Calculated properties

formula	symmetry	theory	remark	electron-phonon coupling parameter	mean free path of electrons at 300 K [nm]
WMoRu5Ag	Amm2	r2SCAN	-	0.424	5.216
TaMoCN	Pmm2	PBEsol	doubtful	0.090	34.35
CuTi2B2	No. 65	r2SCAN	-	0.287	10.01
ordered W$_{0.5}$Mo$_{0.5}$Ni	Pm	r2SCAN	-	0.492	4.243